Compound & Symmetry & System & Method & Result \\
\hline
orthorhombic Ca-Ac-Cu compound CaAcCu4 & Immm, #71 & - & r2SCAN meta-GGA & magnetic moment 0.00 μB per atom \\
(101) tetragonal praseodymium nickel arsenide PrNi2As2 surface & P4/nmm, #129 & no spin & r2SCAN meta-GGA & vacuum work function 3.09 eV \\